Computed values

Compound & Symmetry & Theory & r2SCAN Sommerfeld coefficient [mJ/(mol K²)] \\
\hline
Pd4SnSb3 & Imm2 & r2SCAN with the coupling to phonons & 9.94 \\
Ni6SiAs & Cmcm & r2SCAN with the coupling to phonons & 11.88 \\
indium monotelluride-II & - & r2SCAN with the coupling to phonons & 3.69 \\
HfTa3Si2 & Fmm2 & r2SCAN with the coupling to phonons & 10.70 \\
NiPd2Sn4 & C2/m & r2SCAN with the coupling to phonons & 6.81 \\
Sc4Ni2C5 & Pmm2 & r2SCAN with the coupling to phonons & 6.86 \\
ScTi3N4 & Pm-3m & r2SCAN with the coupling to phonons & 11.87 \\
WAs2 & C2/m & r2SCAN with the coupling to phonons & 3.65 \\